First-principles data

At the r2SCAN level, aluminum iodate in P63 shows a highest infrared-active longitudinal optical mode frequency of 843 1/cm.
At the r2SCAN+rVV10 and PBEsol+U level, chromium thiophosphate in C2/m shows a highest infrared-active longitudinal optical mode frequency of 618 1/cm.
According to r2SCAN, Ag2La2O2TeS in P4mm has a highest infrared-active longitudinal optical mode frequency of 518 1/cm.
At the r2SCAN+U and PBEsol+U level, UK2Br5 in Pnma shows a highest infrared-active longitudinal optical mode frequency of 165 1/cm.
According to r2SCAN+rVV10 and PBEsol+U, SrCaMnTe3 in Cmcm has a highest infrared-active longitudinal optical mode frequency of 226 1/cm.
According to r2SCAN+rVV10 and PBEsol+U, MnY2Se4 in Fd-3m has a highest infrared-active longitudinal optical mode frequency of 249 1/cm.
At the r2SCAN level, AlGaMgS4 in Imma shows a highest infrared-active longitudinal optical mode frequency of 455 1/cm.
At the r2SCAN level, lithium borocarbide in P63/mmc shows a highest infrared-active longitudinal optical mode frequency of 1277 1/cm.
At the r2SCAN level, CuLaTeS in P21/c shows a highest infrared-active longitudinal optical mode frequency of 291 1/cm.
According to PBEsol+U, americium oxychloride in P4/nmm has a highest infrared-active longitudinal optical mode frequency of 540 1/cm.
According to r2SCAN+U and HSE06, MnMg3O4 in I4/mmm has a highest infrared-active longitudinal optical mode frequency of 683 1/cm.
According to r2SCAN, LaCO in C2/m has a highest infrared-active longitudinal optical mode frequency of 526 1/cm.
At the r2SCAN and PBEsol+U level, plutonium oxybromide in P4/nmm shows a highest infrared-active longitudinal optical mode frequency of 528 1/cm.
According to r2SCAN, InBiF6 in R-3 has a highest infrared-active longitudinal optical mode frequency of 541 1/cm.
According to r2SCAN, tantalum dioxide in I41/a has a highest infrared-active longitudinal optical mode frequency of 755 1/cm.
At the r2SCAN level, Ir4BaS8 in C2/m shows a highest infrared-active longitudinal optical mode frequency of 452 1/cm.
According to r2SCAN and HSE06, RuSr4O6 in R-3c has a highest infrared-active longitudinal optical mode frequency of 596 1/cm.
According to r2SCAN+rVV10 and PBEsol+U, 2H-CrS2 in P63/mmc has a highest infrared-active longitudinal optical mode frequency of 460 1/cm.
According to r2SCAN+U and HSE06, SrV2P4O14 in P-1 has a highest infrared-active longitudinal optical mode frequency of 1288 1/cm.
At the r2SCAN+U+rVV10 and HSE06 level, Bi2CoO7S in Pbcm shows a highest infrared-active longitudinal optical mode frequency of 1177 1/cm.
According to r2SCAN, Al7BN8 in Cm has a highest infrared-active longitudinal optical mode frequency of 959 1/cm.
At the r2SCAN level, stannite-type InZn2CuSe4 shows a highest infrared-active longitudinal optical mode frequency of 234 1/cm.
At the r2SCAN level, LiSi2N3 in Cmc21 shows a highest infrared-active longitudinal optical mode frequency of 1224 1/cm.
At the r2SCAN level, MgCa2BaSi2O8 in P-3 shows a highest infrared-active longitudinal optical mode frequency of 1078 1/cm.
At the r2SCAN and r2SCAN+rVV10 level, InCdAsS in R3m shows a highest infrared-active longitudinal optical mode frequency of 314 1/cm.
At the r2SCAN and r2SCAN+rVV10 level, SrNaP in P-62m shows a highest infrared-active longitudinal optical mode frequency of 291 1/cm.
At the r2SCAN and HSE06 level, BaAg(SeO4)2 in P-1 shows a highest infrared-active longitudinal optical mode frequency of 925 1/cm.
According to r2SCAN and r2SCAN+rVV10, BaAl2S4 in Cccm has a highest infrared-active longitudinal optical mode frequency of 515 1/cm.
According to r2SCAN and HSE06, MnCuLaSe3 in P21/m has a highest infrared-active longitudinal optical mode frequency of 213 1/cm.
According to r2SCAN and HSE06, RhCa2F8 in C2/m has a highest infrared-active longitudinal optical mode frequency of 716 1/cm.
According to r2SCAN+U and HSE06, Fe3MnTe4 in Cm has a highest infrared-active longitudinal optical mode frequency of 222 1/cm.
According to r2SCAN and r2SCAN+rVV10, tungsten ditelluride in P-6m2 has a highest infrared-active longitudinal optical mode frequency of 247 1/cm.